Simulation summary

In8AlGaP6As4 (P1) by AM05 (remark: doubtful: it includes the strain energy of another functional's geometry) -> energy of mixing from In4GaP3As2 and In4AlP3As2 in the Cm structure 0.192 meV/atom